First-principles data

AuSr3 [Cmcm] was studied in r²SCAN+rVV10, where its per-atom electron population of the occupied Au(5d) states equals 9.9 and its DOS-weighted average of E − E_F over occupied Au 5d states equals -4.74 eV.